| crystal | case | method | remark | EB(In 3d) − ⟨EB(In 3d, defect-free film)⟩ [eV] |
|---|---|---|---|---|
| amorphous InGaZnO4 of low density (5.24 g/cm³) | In atom (neighbours O at 2.09, 2.10, 2.15, 2.28, 2.34 and 2.40 Å; nearest metal Zn at 3.17 Å; 2.78 Å from the defect) at interstitial H (charge +1; as a hydroxyl; nearest metals Zn at 2.5 Å, Zn at 2.5 Å, In at 2.8 Å, In at 2.8 Å and Ga at 2.9 Å) | LAK ΔSCF on r2SCAN geometries | not checked against measurements; a learned potential made the glass; includes a lasting rearrangement of the glass; without the cell's charged background, about 0.2 eV higher per unit of positive charge | 0.27 |